First-principles data

an extra Cl atom in amorphous Mo2C (in one cell, at the most stable site, with nearby atoms Mo 2.34, Mo 2.41, Mo 2.44, Mo 2.54, Mo 2.70, Mo 2.95, Mo 2.99 Å away, without zero-point energy) was studied in DFT-r2SCAN (remark: not checked against measurements; the glass itself settled at a site, which makes this unsure; a most stable site has a host atom moved to another place, and a lower one may have been missed; a learned potential made the glass), where its solution energy per atom at the most stable site relative to Cl2 gas equals 1.15 eV.
one additional Br atom incorporated in an amorphous Ti37Al27C36 matrix (average over simulation cells, zero-point energy not included) was studied in DFT-r2SCAN (remark: not checked against measurements; a most stable site has a host atom moved to another place, and a lower one may have been missed; a site's energy may be too low, if the glass itself settled; the glass itself settled at a site, which makes this unsure; a learned potential made the glass), where its solution energy per atom at the most stable site relative to Br2 gas equals -0.12 eV.
one additional O atom incorporated in an amorphous Cu50Ta50 matrix (one cell, most stable site, distances to neighboring Ta atoms 2.02, 2.05, 2.09 and 2.11 Å, without ZPE correction) was studied in RPBE on rescaled r2SCAN geometries (remark: not checked against measurements; a learned potential made the glass), where its dissolution energy per atom from gaseous triplet O2 at the most stable site equals -3.42 eV.
an extra Br atom in amorphous Ta2N (mean over cells, without zero-point energy) was studied in RPBE on rescaled r2SCAN geometries (remark: not checked against measurements; a cell of the glass isn't fully settled; a most stable site has a host atom moved to another place, and a lower one may have been missed; a site's energy may be too low, if the glass itself settled; a learned potential made the glass), where its solution energy per atom at the most stable site relative to Br2 gas equals 0.64 eV.
Within DFT-r2SCAN, one additional H atom incorporated in an amorphous Ta75Si25 matrix (average over simulation cells, zero-point energy not included) (remark: this method missed its lab check on diffusion barriers; a learned potential made the glass) is found to have a solution energy per atom at the most stable site relative to H2 gas of -0.49 eV.
Within RPBE on rescaled r2SCAN geometries, one additional S atom incorporated in an amorphous TiSi matrix (single cell, most stable site, Ti neighbors at 2.39, 2.41, 2.45, 2.46, 2.46, 2.48 Å, ZPE not included) (remark: not checked against measurements; a site's energy may be too low, if the glass itself settled; a most stable site has a host atom moved to another place, and a lower one may have been missed; a learned potential made the glass) is found to have a dissolution energy per atom from gaseous triplet S2 at the most stable site of -1.72 eV.
one additional Cl atom incorporated in an amorphous Ir45Ta55 matrix (average over simulation cells, zero-point energy not included) was studied in RPBE on rescaled r2SCAN geometries (remark: not checked against measurements; the glass itself settled at a site, which makes this unsure; a most stable site has a host atom moved to another place, and a lower one may have been missed; a site's energy may be too low, if the glass itself settled; a learned potential made the glass), where its solution energy per atom at the most stable site relative to Cl2 gas equals 1.17 eV.
Within RPBE on rescaled r2SCAN geometries, one additional He atom incorporated in an amorphous Ti35Si22N43 matrix (average over simulation cells, zero-point energy not included) (remark: not checked against measurements; the glass itself settled at a site, which makes this unsure; a most stable site has a host atom moved to another place, and a lower one may have been missed; a lowest site has an imaginary mode, so a lower one may exist; a learned potential made the glass) is found to have an E_s at the lowest-energy site per atom, relative to gas-phase He of 0.56 eV.
one additional H atom incorporated in an amorphous TaC matrix (before zero-point correction, for one supercell, atom in its lowest-energy position 1.97 Å, 2.02 Å and 2.03 Å from three nearby Ta atoms) was studied in PBEsol on rescaled r2SCAN geometries (remark: not checked against measurements; a learned potential made the glass), where its solution energy per atom at the most stable site relative to H2 gas equals -0.50 eV.
an extra Br atom in amorphous Ti35Si22N43 (in one cell, at the most stable site, with nearby atoms Ti 2.62, Ti 2.72, Ti 2.74 Å away, without zero-point energy) was studied in RPBE on rescaled r2SCAN geometries (remark: not checked against measurements; a site's energy may be too low, if the glass itself settled; a most stable site has a host atom moved to another place, and a lower one may have been missed; a learned potential made the glass), where its solution energy per atom at the most stable site relative to Br2 gas equals -1.55 eV.
Within RPBE on rescaled r2SCAN geometries, one additional C atom incorporated in an amorphous Ti47N33O20 matrix (average over simulation cells, zero-point energy not included) (remark: not checked against measurements; a site's energy may be too low, if the glass itself settled; a most stable site has a host atom moved to another place, and a lower one may have been missed; a learned potential made the glass) is found to have an E_sol per atom at the most stable site, diamond reference of -0.83 eV.
Within RPBE on rescaled r2SCAN geometries, an extra B atom in amorphous Ta4N5 (mean over cells, without zero-point energy) (remark: not checked against measurements; a most stable site has a host atom moved to another place, and a lower one may have been missed; a learned potential made the glass) is found to have a per-atom solution energy at the ground-state site, relative to α-rhombohedral boron of -0.43 eV.
Within PBEsol on rescaled r2SCAN geometries, one additional He atom incorporated in an amorphous Ru50Ta50 matrix (average over simulation cells, zero-point energy not included) (remark: not checked against measurements; a site's energy may be too low, if the glass itself settled; a learned potential made the glass) is found to have an E_s at the lowest-energy site per atom, relative to gas-phase He of 2.64 eV.
one additional B atom incorporated in an amorphous Ru50Ta50 matrix (in one cell, at the most stable site, with nearby atoms Ru 2.11, Ru 2.14, Ru 2.19, Ru 2.31, Ta 2.37, Ta 2.46, Ta 2.55, Ta 2.80 Å away, without zero-point energy) was studied in RPBE on rescaled r2SCAN geometries (remark: not checked against measurements; a learned potential made the glass), where its per-atom solution energy at the ground-state site, relative to α-rhombohedral boron equals -1.30 eV.
Within RPBE on rescaled r2SCAN geometries, one additional Cl atom incorporated in an amorphous Ti42Si8N50 matrix (average over simulation cells, zero-point energy not included) (remark: not checked against measurements; a most stable site has a host atom moved to another place, and a lower one may have been missed; the glass itself settled at a site, which makes this unsure; a site's energy may be too low, if the glass itself settled; a learned potential made the glass) is found to have a solution energy per atom at the most stable site relative to Cl2 gas of -1.33 eV.
Within PBEsol on rescaled r2SCAN geometries, one additional C atom incorporated in an amorphous Ta50Si20N30 matrix (single cell, most stable site, Ta neighbors at 2.06, 2.09, 2.23, 2.31, 2.36, 2.44 Å, ZPE not included) (remark: not checked against measurements; a most stable site has a host atom moved to another place, and a lower one may have been missed; a learned potential made the glass) is found to have an E_sol per atom at the most stable site, diamond reference of -0.43 eV.
Within PBEsol on rescaled r2SCAN geometries, an extra B atom in amorphous TiSi (in one cell, at the most stable site, with nearby atoms Si 2.00, Si 2.04, Si 2.04, Ti 2.34, Ti 2.47, Ti 2.49, Ti 2.54, Ti 2.60, Ti 2.74 Å away, without zero-point energy) (remark: not checked against measurements; a learned potential made the glass) is found to have a per-atom solution energy at the ground-state site, relative to α-rhombohedral boron of -0.68 eV.
Within DFT-r2SCAN, one additional Cl atom incorporated in an amorphous Ta75Si25 matrix (single cell, most stable site, Ta neighbors at 2.35, 2.38, 2.38, 2.40, 2.47, 2.48 Å, ZPE not included) (remark: not checked against measurements; the glass itself settled at a site, which makes this unsure; a most stable site has a host atom moved to another place, and a lower one may have been missed; a learned potential made the glass) is found to have a solution energy per atom at the most stable site relative to Cl2 gas of 0.50 eV.
one additional He atom incorporated in an amorphous Ta2N matrix (in one cell, at the most stable site, with nearby atoms Ta 1.98, N 2.37, Ta 2.50 Å away, without zero-point energy) was studied in DFT-r2SCAN (remark: not checked against measurements; a most stable site has a host atom moved to another place, and a lower one may have been missed; a learned potential made the glass), where its E_s at the lowest-energy site per atom, relative to gas-phase He equals 1.21 eV.
Within DFT-r2SCAN, one additional S atom incorporated in an amorphous Ta4N5 matrix (in one cell, at the most stable site, with nearby atoms Ta 2.44, Ta 2.51, Ta 2.59, Ta 2.69, N 2.78, Ta 3.07 Å away, without zero-point energy) (remark: not checked against measurements; a site's energy may be too low, if the glass itself settled; a most stable site has a host atom moved to another place, and a lower one may have been missed; a learned potential made the glass) is found to have a dissolution energy per atom from gaseous triplet S2 at the most stable site of -2.09 eV.